Simulation summary

Ru$_{2}$SrGeP (space group No. 107), neutral interstitial Ge (Ge$_{i}$), 25-atom cell, from the pure elements by DFT-LDA (remark: doubtful: it includes the strain energy of another functional's geometry) → energy of formation 2.6 eV
Mg6CrMnO8 (space group P4/mmm), neutral O vacancy (next to 4 Mg and 2 Mn), 32-atom cell, from the pure elements by r²SCAN → energy of formation 6.2 eV
AlIn$_{5}$ (space group No. 65), neutral vacancy on the Al sublattice (V$_{Al}$), 36-atom cell, Al-rich by optPBE-vdW (remark: doubtful: it includes the strain energy of another functional's geometry) → energy of formation -0.1 eV
Ag$_{2}$BaSiSTe$_{3}$ (space group No. 1), neutral S-on-Si antisite defect (S$_{Si}$), 32-atom cell, from the pure elements by HSE (remark: doubtful: it includes the strain energy of another functional's geometry) → energy of formation 2.9 eV
NiIr$_{9}$Ti$_{2}$ (space group No. 123), neutral Ir-on-Ti antisite defect (Ir$_{Ti}$), 48-atom cell, from the pure elements by r²SCAN → energy of formation 3.1 eV
GeSi3 (space group Pm), neutral Si vacancy (site 10 of 12), 32-atom cell, Ge-rich by MACE-MPA-0 (machine-learned potential) → energy of formation 2.4 eV
MgLa4Zn (space group P4/mmm), neutral Zn vacancy, 24-atom cell, from the pure elements by DFT-LDA (remark: doubtful: it includes the strain energy of another functional's geometry) → energy of formation 1.2 eV
NiMnCa$_{3}$O$_{6}$ (space group No. 167), neutral vacancy on the Mn sublattice (V$_{Mn}$), 44-atom cell, from the pure elements by r²SCAN (remark: not the ground state) → energy of formation 9.4 eV